Computed values

* Ir-on-Ir(111) thermal ALD (pulse order: Ir(Me-amd)(CO)2, O2, H2), doses: 10 Pa for 2 s then 100 Pa for 10 s then 100 Pa for 10 s, with 5 s purges, Me-amd: N,N'-dimethylacetamidinate: a mean-field microkinetic model on optB88-vdW//rev-vdW-DF2 (worse than guessing on published processes) (remark: this model missed its lab check; the model has no sink for the precursor's carbon, so any that stays limits growth; no sign that the precursor is stable; the window has gaps) upper temperature limit of the ALD window (scanned from 50 to 400 °C) 275 °C
* thermal ALD of Ru on Ru(0001) using Ru(TMM)(p-cymene) followed by H2O, doses: 10 Pa for 2 s then 100 Pa for 10 s, with 5 s purges, cymene: p-cymene, tmm: trimethylenemethane: a mean-field microkinetic model on rev-vdW-DF2 (worse than guessing on published processes) (remark: this model missed its lab check; the model has no sink for the precursor's carbon, so any that stays limits growth; no sign that the precursor is stable; rests on which adsorbates are assumed to crowd each other; the precursor may go on decomposing, so the real window may end far lower; the film may be impure) upper temperature limit of the ALD window (scanned from 50 to 400 °C) 400 °C
* thermal ALD of Rh on Rh(111) from Rh(CH2CHCHCH2)Cp, then O3, doses: 10 Pa for 2 s then 100 Pa for 10 s, with 5 s purges: a mean-field microkinetic model on r2SCAN+rVV10//rev-vdW-DF2 (worse than guessing on published processes) (remark: this model missed its lab check; the precursor already loosens a ligand as it lands; the model has no sink for the precursor's carbon, so any that stays limits growth; no sign that the precursor is stable; the slab's lower magnetic state isn't used) upper temperature limit of the ALD window (scanned from 50 to 400 °C) 400 °C
* thermal ALD of Mo on Mo(110) from MoCp(CO)2(NO), then O2, then CH3OH, doses: 10 Pa for 2 s then 100 Pa for 10 s then 100 Pa for 10 s, with 5 s purges: a mean-field microkinetic model on RPBE//rev-vdW-DF2 (worse than guessing on published processes) (remark: this model missed its lab check; the model has no sink for the precursor's carbon, so any that stays limits growth; no sign that the precursor is stable; saturation is unsure, as dense layers rebuild the surface) upper temperature limit of the ALD window (scanned from 50 to 400 °C) 400 °C
* thermal ALD of RhSi on Si-terminated MnP-type RhSi(011) (b < a < c) using RhF6 followed by SiH4 and then H2, doses: 10 Pa for 2 s then 100 Pa for 10 s then 100 Pa for 10 s, with 5 s purges: a mean-field microkinetic model on rev-vdW-DF2 (worse than guessing on published processes) (remark: this model missed its lab check; some by-products' volatility is assumed; saturation is unsure, as dense layers rebuild the surface; rests on which adsorbates are assumed to crowd each other; the precursor may go on decomposing, so the real window may end far lower; the film may be impure; a dose's limit may be the assumed depth at some temperatures) upper temperature limit of the ALD window (scanned from 50 to 400 °C) 400 °C